clean (110) surface of molybdenum, surface Mo atom (bonded to H and 10 Mo, and to Si of the adsorbate; level with the adsorbate-free surface's top heavy atom; one of 2 alike) beside intact adsorbed SiH3(NEt2), adsorbed at an areal density of 0.89/nm² by PBEsol ΔSCF on r2SCAN+rVV10 geometries (remark: its lab check passed, but had no case like this; at best metastable, as a reacted form is lower) -> core-level Mo 3d5/2 binding energy (from the Fermi level, calibrated to one measured line) 227.63 eV, core-level Mo 3d5/2 binding-energy shift (relative to the substrate's own line) -0.27 eV